We ran PET-OMAD-S (machine-learned potential) on Nb$_{3}$Ga$_{2}$C in P4$_{1}$32 and found that its lowest zone-centre optic mode frequency (negative when imaginary) is 95.21 1/cm.
We ran MACE-MPA-0 (machine-learned potential) on Ni$_{2}$GaS$_{3}$ in Cc and found that its lowest zone-centre optic mode frequency (negative when imaginary) is 67.62 1/cm.
We ran PBEsol on Pd$_{6}$AuSb$_{2}$ in C2/m and found that its lowest zone-centre optic mode frequency (negative when imaginary) is 25.44 1/cm.
We ran PET-MAD-S 1.6 (machine-learned potential) on NaMg$_{2}$AlSe$_{4}$ in I$\bar{4}$2m and found that its lowest zone-centre optic mode frequency (negative when imaginary) is 70.81 1/cm.
We ran PET-OMat-S (machine-learned potential) on Y$_{2}$SnN in P6$_{3}$/mmc and found that its lowest zone-centre optic mode frequency (negative when imaginary) is 53.84 1/cm.
When YNiCu in Pmma is calculated with PBEsol, the lowest zone-centre optic mode frequency (negative when imaginary) is 83.21 1/cm.
When Ca$_{3}$FeN$_{3}$ in Cmcm is calculated with PBEsol, the lowest zone-centre optic mode frequency (negative when imaginary) is 115.1 1/cm.
When InAuCuBi in P3m1 is calculated with PBEsol, the lowest zone-centre optic mode frequency (negative when imaginary) is 78.86 1/cm.
We ran PBEsol on Y$_{5}$CuTe$_{4}$ in I4/m and found that its lowest zone-centre optic mode frequency (negative when imaginary) is 56.89 1/cm.
We ran PBEsol on Mg3Au2In in P4/mmm and found that its lowest zone-centre optic mode frequency (negative when imaginary) is 52.42 1/cm.
We ran PET-OMat-S (machine-learned potential) on SrScAgTe3 in P21/m and found that its lowest zone-centre optic mode frequency (negative when imaginary) is 32.79 1/cm.
When In$_{2}$TeSe in R$\bar{3}$m is calculated with GAM, the lowest zone-centre optic mode frequency (negative when imaginary) is -47.18 1/cm.